Calculated properties

At the r²SCAN level, AgSiBO4 (space group I-4, #82) shows an elastic stiffness C16 of -2.5 GPa.

According to r²SCAN, V3FeCo4 (space group Amm2) has a per-atom electron population of the occupied V(3d) states of 4.0, a centroid of the occupied V 3d PDOS (EF = 0) of -2.35 eV, a per-atom electron population of the occupied Fe(3d) states of 6.8, a centroid of the occupied Fe 3d PDOS (EF = 0) of -2.46 eV, a per-atom electron population of the occupied Co(3d) states of 7.8 and a centroid of the occupied Co 3d PDOS (EF = 0) of -2.74 eV.